Simulation summary

We ran transition-state theory on ωB97M-V//r2SCAN+rVV10 on the reaction Hf(NMe2)4 → HfC8H24N4(H)* (in which the surface's O-H bond parts, with what it took from the surface in brackets; Hf(NMe2)4 = tetrakis(dimethylamido)hafnium) at a full inhibitor layer of chlorotrimethylsilane (bound by SiMe3Cl + H* → SiC3H9* + HCl; 2.5 per nm²), less one molecule per cell, on OH-terminated amorphous HfO2 (6.7 OH nm⁻²) (10 Pa gas pressure, 1.19 nm² cell) (remark: not checked against measurements; a product has no bond to the surface, and might desorb; one patch of a glass that a learned potential made; the product can fall back, so it assumes a further step that takes 1 s; with estimated vibrations) and found that its log10 of the net rate per site in s⁻¹, ignoring competing reactions (150 °C) is -9.0, its log10 of the net rate per site in s⁻¹, ignoring competing reactions (250 °C) is -11.3 and its log10 of the net rate per site in s⁻¹, ignoring competing reactions (350 °C) is -12.8.
We ran scalar-relativistic r2SCAN on an isolated system of one neutral bromine atom and one neutral indium atom (lowest-energy state found, with respect to the isolated atoms) (remark: not checked against measurements) and found that its interaction energy (0.7 Å apart) is 849.3 eV, its interaction energy (0.8 Å apart) is 520.0 eV, its interaction energy (0.9 Å apart) is 317.4 eV, its interaction energy (1 Å apart) is 196.9 eV, its interaction energy (1.1 Å apart) is 125.1 eV and its interaction energy (1.2 Å apart) is 81.12 eV.
When wurtzite GaN with 33.3% La on the cation sublattice ((0001) film, ε_xx = ε_yy = +1%, single SQS cell (Ga32La16N48), single ferroelectric domain) is calculated with r2SCAN meta-GGA (remark: not checked against measurements), the elastic constant C11 is 173 GPa, the elastic constant C12 is 96 GPa, the elastic constant C13 is 93 GPa, the elastic constant C33 is 203 GPa and the elastic constant C44 is 40 GPa.
We ran r2SCAN+rVV10 on the etch step Cl2(g) → Cl (held as an anion, near the surface but with no covalent bond to it) + Cl (on its neighbour Si and the site's own Si), with the surface's Si-Si (the named bond) parted (the first reaction of Cl2 near the Si-Si back bond of (*Si)2SiCl2; once the site has reacted with 1 Cl2) on Si(111):Cl with one Cl per top Si (1.15 nm^2 surface supercell) (remark: not checked against measurements; an adsorbed atom starts beneath the surface; includes the strain of a crowded layer) and found that its adsorption energy before reaction (negative if bound) is -0.20 eV and its reaction energy (from the separated reactants to the product) is -0.31 eV.
We ran transition-state theory with Eckart tunneling on ωB97M-V//ωB97X-D3(BJ) on RhH(CO)4 + Si2H6 → Rh(SiH3)(CO)4 + SiH4 (silylation, gas phase) (remark: not checked against measurements) and found that its log10 of the rate constant in cm³ molecule⁻¹ s⁻¹ (100 °C, high-pressure limit) is -45.0, its log10 of the rate constant in cm³ molecule⁻¹ s⁻¹ (200 °C, high-pressure limit) is -38.5, its log10 of the rate constant in cm³ molecule⁻¹ s⁻¹ (300 °C, high-pressure limit) is -34.3 and its log10 of the rate constant in cm³ molecule⁻¹ s⁻¹ (400 °C, high-pressure limit) is -31.3.
We ran ωB97M-V//ωB97X-D3(BJ) on the gas-phase dissociative electron attachment e⁻ + WCp(NO) → WCp + NO⁻ (remark: not checked against measurements; a ground state's spin is unsure; spin-contaminated; a structure keeps a stray imaginary mode) and found that its thermochemical threshold energy at 0 K is 3.54 eV.
We ran DFT-LDA on polar o-ZrO2 co-doped on the cation sublattice with Ca (3.12%) and Nb (6.25%) (fully relaxed, single Zr29Nb2CaO64 SQS) (remark: not checked against measurements) and found that its Hill bulk modulus is 218 GPa and its Hill shear modulus is 107 GPa.
We ran LAK on r2SCAN geometries on an O atom (bonded to 1 In, 1 Ga and 1 Zn at 1.86 to 2.18 Å) in amorphous 2:1:2 indium-gallium-zinc oxide (quenched, defect-free, sample ID 4) (remark: such values missed their lab check; a learned potential made the glass) and found that its quadrupole coupling C_Q of ¹⁷O is 4.35 MHz.